Calculations on Pb$_{5}$Hg$_{7}$Ag$_{2}$Nb$_{2}$S$_{4}$ (Pm, no. 6) with r²SCAN yield a density of 10.01 g/cm^3, a ΔE vs. competing phases of 25 meV per atom, an energy of cohesion of 2.78 eV per atom and a DOS(E$_{F}$) of 0.26 per eV per atom. Calculations on Ca8Al3 (P1) with r²SCAN yield a density of 1.89 g/cm^3, an energy of cohesion of 2.68 eV per atom and a DOS(E$_{F}$) of 0.327 per eV per atom. With r²SCAN+D4, we obtain for moncheite (PtTe$_{2}$) a density of 9.91 g/cm^3, a ΔE vs. competing phases of -81 meV per atom and a DOS(E$_{F}$) of 0.40 per eV per atom. Experiment gives it a density of 10.16 g/cm³ (moncheite). With r²SCAN, we obtain for La$_{3}$O$_{4}$Cl (I$\bar{4}$m2, no. 119) (no spin) a density of 5.09 g/cm^3 and an energy of cohesion of 6.63 eV per atom. With r²SCAN, we obtain for Al$_{2}$MgGeP$_{4}$ (Pc, no. 7) a density of 2.68 g/cm^3, a ΔE vs. competing phases of 23 meV per atom and an energy of cohesion of 3.84 eV per atom. Calculations on GeOsS (P2$_{1}$2$_{1}$2$_{1}$, no. 19) with r²SCAN+rVV10 yield a density of 10.23 g/cm^3, a ΔE vs. competing phases of 17 meV per atom and an energy of cohesion of 5.56 eV per atom. With optB86b-vdW, we obtain for NaLi5MgTe4 (P21/m) a density of 3.55 g/cm^3 and a ΔE vs. competing phases of -3 meV per atom. Calculations on CuNi$_{2}$Ta (I4/mmm, no. 139) with r²SCAN yield a density of 12.17 g/cm^3, a ΔE vs. competing phases of 55 meV per atom, an energy of cohesion of 5.48 eV per atom and a DOS(E$_{F}$) of 0.58 per eV per atom.